DFT results

Calculations on HfRuSn intermetallic in F4̄3m, cubic with PET-OMat-S (machine-learned potential) yield a ΔEf of -0.33 eV atom⁻¹.
Calculations on Hf₂AgCu intermetallic in P4mm, tetragonal with r2SCAN+SOC yield a ΔEf of -0.11 eV atom⁻¹.
With LDA, we obtain for NbPt intermetallic in P4/nmm, tetragonal a ΔEf of -0.42 eV atom⁻¹.
Calculations on gold indium tin antimonide (Au₂InSnSb₂) in R3m, rhombohedral with OFR2 (remark: doubtful: it relaxed to a cell whose proportions differ from the given one's by over 8%) yield a ΔEf of -0.05 eV atom⁻¹.
With HSE06, we obtain for yttrium scandium gallium nitride (Y₂ScGaN₄) in Pmmm, orthorhombic a ΔEf of -1.27 eV atom⁻¹.
With LDA, we obtain for Cs₂K₂ZnBi₂ intermetallic in R3̄m, rhombohedral a ΔEf of -0.39 eV atom⁻¹.
With PBEsol, we obtain for TaNb₂Bi₃ intermetallic in I4₁md, tetragonal a ΔEf of 0.33 eV atom⁻¹.
Calculations on Ni₂AuSn₂ intermetallic in P3m1, trigonal with mBEEF yield a ΔEf of -0.27 eV atom⁻¹.